Simulation summary

Crystal & Symmetry & Method & ΔH$_{f}$ [eV atom⁻¹] \\
\hline
SrPO3F & P21/c & DFT-HSE06 & -3.00 \\